NbTaC₂(1 1 0) surface [#123], 8.9 Å thick; optB86b-vdW; computed band gap: 0.00 eV
WNbSi₄(1 0 0) surface [#12], 8.0 Å thick; DFT-PBEsol; work function φ: 4.32 eV